DFT results

a-SiO1.45N0.36/monolayer MoS2 gate stack
functional: r2SCAN with hybrid band edges
remark: a learned potential made the glass; this method failed its lab check
electron barrier: 2.884 eV
hole barrier: 2.424 eV

Ti2AlC(0001) (P6_3/mmc)/CuBr(110) (F-43m)
functional: r2SCAN+rVV10
remark: this method failed a lab check: work of separation
work of separation: 2.74 J/m²

Se(10-10) (P3_121)/Cu2CdGeS4(110) (Pmn2_1)
functional: r2SCAN+rVV10
work of separation: 0.27 J/m²
shortest distance across: 2.80 Å
interface dipole: -0.45 eV

Pm-3m PbTiO3(100) on Pm-3m KMgH3(100)
functional: r2SCAN+rVV10
shortest distance across: 1.88 Å

Ni3B/ZnTe(110) interface
functional: r2SCAN with HSE06 band edges
remark: this method failed its lab check
electron barrier: 1.22 eV
hole barrier: 0.74 eV

MoSi2(001) (I4/mmm)/Ca4Sb2O(001) (I4/mmm)
functional: r2SCAN+rVV10
remark: this method failed a lab check: work of separation
work of separation: 1.07 J/m²

MgSb2O6(100) (P4_2/mnm) on top of BaAgSb(10-10) (P6_3/mmc)
functional: r2SCAN+rVV10 with HSE06 band edges
valence offset (film less substrate): -3.23 eV
conduction offset (film less substrate): -0.31 eV

Zn3P2(001) (P4_2/nmc) on top of InGaP2(001) (P-4m2) [zincblende (100)]
functional: r2SCAN+rVV10 with HSE06 band edges
valence offset (film less substrate): 0.65 eV
conduction offset (film less substrate): 0.04 eV

Be on ZnS(001)
functional: r2SCAN
interface energy: 1.35 J/m²

P-3m1 Ca(OH)2(0001) on Fm-3m TiN(100)
functional: r2SCAN+rVV10
remark: an idealized interface; this method failed its lab check
inverse interface capacitance with relaxed ions: -3.7 m²/F
added equivalent oxide thickness with relaxed ions: -1.3 Å

β-Al0.5In0.5GaO3/β-Al0.25In0.25Ga1.5O3 on β-Ga2O3(001)
functional: a dielectric-dependent hybrid + SOC
electron barrier from the first layer into the second: 0.029 eV
computed first layer's gap: 4.815 eV
computed second layer's gap: 5.036 eV

a-AlPO4/monolayer MoS2 gate stack
functional: r2SCAN with hybrid band edges
remark: a learned potential made the glass; this method failed its lab check
electron barrier: 3.181 eV
hole barrier: 3.795 eV

amorphous SiO2/largely crystalline HfO2 with an oxide layer of 50% Dy and 50% Po
functional: r2SCAN
remark: a learned potential made the glass
added thickness: 2.816 Å
energy per cation from its crystalline oxide: -0.104 eV

TiSi on InAlP2(110)
functional: r2SCAN with HSE06 band edges
remark: this method failed a lab check: a barrier's change between two contacts on one III–V crystal; this method failed a lab check: a barrier's change between two nitrides or other such compounds on Si or Ge
electron barrier: 1.16 eV
hole barrier: 1.07 eV

Th(100) (Fm-3m)/Zr3GeO8(001) (I-42m)
functional: r2SCAN+rVV10
remark: this method failed a lab check: work of separation
work of separation: 3.50 J/m²

I4/m Zr5Te4(110) on I41/amd ZrSiO4(110)
functional: r2SCAN+rVV10
remark: this method failed a lab check: work of separation
work of separation: 0.71 J/m²

crystalline Ti3TaN4 gate electrode on a-HfO2, interfacial oxygen 4.5 nm⁻²
functional: r2SCAN
remark: a learned potential made the glass; this method failed its lab check
effective work function: 4.949 eV

LaMg3(110) (Fm-3m)/HgCdTe2(112) (P-4m2) [zincblende (110)]
functional: r2SCAN+rVV10
remark: this method failed a lab check: work of separation
work of separation: 1.45 J/m²

GaAs/AlGaAs (Al content 62.5%) heterostructure on GaAs(001)
functional: HSE06 + SOC
electron barrier from the first layer into the second: 0.290 eV
hole barrier from the first layer into the second: 0.361 eV
computed first layer's gap: 1.304 eV
computed second layer's gap: 1.955 eV

MoP(10-10) (P-6m2)/NiF2(110) (P4_2/mnm)
functional: r2SCAN+rVV10
shortest distance across: 1.88 Å
interface dipole: -0.53 eV

Hg0.4375Mg0.5625S0.4375Te0.5625/GaSb heterostructure on GaSb(110)
functional: HSE06 + SOC
hole barrier from the first layer into the second: -1.133 eV
computed first layer's gap: 1.424 eV
computed second layer's gap: 0.593 eV

MoO3(100) (Pnma) on top of Cs2TeBr6(100) (Fm-3m)
functional: r2SCAN+rVV10 with HSE06 band edges
valence offset (film less substrate): -2.46 eV
conduction offset (film less substrate): -1.70 eV

Ta/In2AsP(001) interface
functional: r2SCAN
interface energy: -0.50 J/m²

a-Hf0.6Mg0.4O1.6/monolayer MoTe2 gate stack
functional: r2SCAN
remark: a learned potential made the glass; this method failed its lab check
insulator density: 7.271 g/cm³
insulator's optical permittivity: 3.674